the gas-phase reaction CH2CHNH2 → CH2CHNH + H by ωB97M(2)//PBE0-D3(BJ) → reaction enthalpy at 298 K 373.0 kJ/mol
ordinary-density a-SiO2 constructed with a bond-switching algorithm, reaction Si-O + H2O → Si-OH + H-O of one molecule with one Si-O bond, at one 1.63 Å bond picked for a low transition state, with the attacked Si bonded to 4 O, and the leaving O to 2 Si at an angle of 130° to the bond by PBE0-D3(BJ) on r2SCAN+rVV10 geometries (remark: barely checked against measurements; the glass is a bond-switching model; probably about 0.2 eV too low, to judge by coupled cluster on molecules) → transition-state energy (relative to the free gas and the empty glass) 0.44 eV, activation barrier (from the molecule's lowest state beside the bond) 0.66 eV
amorphous InGaZnO4, O atom (bonded to 1 In, 2 Ga and 1 Zn; 3.33 Å from the defect) at an O vacancy holding one H (charge -1; as H on metal; the missing O was bonded to 3 In and 1 Ga; nearest metals In at 1.6 Å, In at 1.8 Å, In at 2.2 Å, Zn at 3.5 Å and Ga at 3.6 Å) by r2SCAN (remark: such values missed their lab check; a learned potential made the glass; metals trap two of the electrons, and in HSE06 such forms are almost never as stable as charge +1) → quadrupole coupling C_Q of ¹⁷O 3.48 MHz, field-gradient asymmetry η 0.54
B/Ru(10-15) adlayer system with atomic B, 1.35 nm² cell by r2SCAN+rVV10//rev-vdW-DF2 (remark: the surface itself rearranges; may be far too high, as forms that rebuild the surface were set aside) → mean formation energy per adsorbate (17.7 per nm², against BH3(g) and H2(g)) -1.55 eV, mean formation energy per adsorbate (20.7 per nm², against BH3(g) and H2(g)) -1.48 eV